When Sr5Se14 (space group P-4) is calculated with r2SCAN+rVV10, the crystal density is 5.10 g/cc, the energy relative to competing phases is 72 meV per atom and the cohesive energy is 3.69 eV/atom.
When NiRbO2 (space group Pbca) is calculated with r2SCAN+U, the crystal density is 4.56 g/cc and the energy relative to competing phases is 56 meV per atom.
We ran DFT-r2SCAN on GaFe2 (space group Cmmm) and found that its crystal density is 8.02 g/cc, its energy relative to competing phases is 23 meV per atom, its cohesive energy is 4.16 eV/atom and its density of states at the Fermi level is 0.44 per eV per atom.
We ran rev-vdW-DF2 on PbCO3 (space group R32) and found that its crystal density is 5.90 g/cc. Experiment gives PbCO3 (cerussite, Pnma) a density of 6.6 g/cm³ (average for mineral).
When MoV2Si (space group P42/mmc) is calculated with DFT-r2SCAN, the crystal density is 6.99 g/cc, the energy relative to competing phases is 30 meV per atom, the cohesive energy is 5.40 eV/atom and the density of states at the Fermi level is 0.46 per eV per atom.
When Lu2PSe (space group R-3m) is calculated with r2SCAN+rVV10, the crystal density is 8.95 g/cc, the energy relative to competing phases is -17 meV per atom, the cohesive energy is 5.79 eV/atom and the density of states at the Fermi level is 0.29 per eV per atom.
We ran DFT-r2SCAN on LiAgCdSnSe4 (space group I-4) and found that its crystal density is 5.08 g/cc, its energy relative to competing phases is 7 meV per atom and its cohesive energy is 3.03 eV/atom.
When Pb2Sr (space group P-3m1) is calculated with DFT-r2SCAN, the crystal density is 7.92 g/cc, the energy relative to competing phases is 28 meV per atom, the cohesive energy is 2.99 eV/atom and the density of states at the Fermi level is 0.07 per eV per atom.
We ran r2SCAN+rVV10 on InAgK2P2 (space group Ibam) and found that its crystal density is 4.03 g/cc, its energy relative to competing phases is 41 meV per atom and its cohesive energy is 2.88 eV/atom.
We ran r2SCAN+rVV10 on ordered Sr0.5Ca1.5AlGeO6 (space group P-4m2) and found that its crystal density is 4.77 g/cc, its energy relative to competing phases is 100 meV per atom, its cohesive energy is 5.66 eV/atom and its density of states at the Fermi level is 0.39 per eV per atom.
We ran DFT-r2SCAN on Sc6SbO12 (space group R-3) and found that its crystal density is 4.47 g/cc, its energy relative to competing phases is 52 meV per atom, its cohesive energy is 6.48 eV/atom and its density of states at the Fermi level is 0.41 per eV per atom.
When CuAs2Te2 (space group R-3m) is calculated with rev-vdW-DF2, the crystal density is 6.92 g/cc, the energy relative to competing phases is 42 meV per atom and the density of states at the Fermi level is 0.52 per eV per atom.
We ran r2SCAN+rVV10 on CaSbS2F (space group Pca21) and found that its crystal density is 3.90 g/cc, its energy relative to competing phases is -4 meV per atom and its cohesive energy is 4.36 eV/atom.
When AcLaO2Te (space group Pmmn) is calculated with r2SCAN+rVV10, the crystal density is 7.52 g/cc, the energy relative to competing phases is 5 meV per atom and the cohesive energy is 6.58 eV/atom.
We ran DFT-PBEsol on ordered Mg0.5Cd0.5HfIr2 (space group I41/amd) and found that its crystal density is 16.30 g/cc, its energy relative to competing phases is 61 meV per atom and its density of states at the Fermi level is 0.11 per eV per atom.
We ran DFT-r2SCAN on YCo4B (space group P6/mmm) and found that its crystal density is 7.54 g/cc, its energy relative to competing phases is 57 meV per atom, its cohesive energy is 5.08 eV/atom and its density of states at the Fermi level is 0.57 per eV per atom.